First-principles data

Within BEEF-vdW, a (110)-oriented V₂Pt₃Zn surface in P4/mmm (7.7 Å thin film) is found to have a DOS near EF (about ±0.2 eV) of 1.042 states/eV per atom.

Ca₆NiSb₂ in P6̄2m was studied in SevenNet-l3i5 (machine-learned potential) (remark: without LO-TO splitting), where its highest optical phonon frequency at Γ equals 196 cm^-1.

Within GGA-PBEsol, a (112̄0)-oriented PdNiF₂ surface in R3̄m (5.7 Å thin film) is found to have a specific surface energy of 0.75 J m-2.

The (11-20) surface of YCuSi in P-6m2 (16.3 Å film) was studied in HSE06 (remark: doubtful: it includes the strain energy of another functional's geometry), where its specific surface energy equals 1.60 J m-2.